Tb4N2Te3 (space group Pnna) / r2SCAN+rVV10 / distance to the next valence band 0.16 eV
SrAl2O(BO3)2 (space group R-3c) / r²SCAN / distance to the next valence band 0.00 eV
MnAlSi (space group I4mm) / r²SCAN / distance to the next valence band 0.37 eV
CsNaCeSe3 (space group P21/m) / r2SCAN+rVV10 / distance to the next valence band 0.00 eV
ammonium dithiocarbamate (space group Cc) / r2SCAN+rVV10 / distance to the next valence band 0.00 eV
Sc2Zr5O13 (space group R3) / r²SCAN / distance to the next valence band 0.08 eV
RbPaCl6 (space group R-3m) / r2SCAN+rVV10 / distance to the next valence band 0.52 eV
Ba2LaGaTe5 (space group P-1) / r2SCAN+rVV10 / distance to the next valence band 0.15 eV
BaNiC2 (space group Amm2) / r²SCAN / distance to the next valence band 0.69 eV
BaZnGeO4 (space group P63) / r²SCAN / distance to the next valence band 0.00 eV
Tl2U3O8(IO3)4 (space group P-1) / r²SCAN / distance to the next valence band 0.34 eV
C6H12N4OS (space group P-1) / r2SCAN+rVV10 / distance to the next valence band 0.05 eV
NH4(HCl)4Cl (space group I41/a) / r2SCAN+rVV10 / distance to the next valence band 0.00 eV
TlInF6 (space group P-31c) / r²SCAN / distance to the next valence band 0.00 eV
Ca2InSbO6 (space group C2/m) / r²SCAN / distance to the next valence band 0.10 eV
LiBaGaF6 (space group P312) / r²SCAN / distance to the next valence band 0.00 eV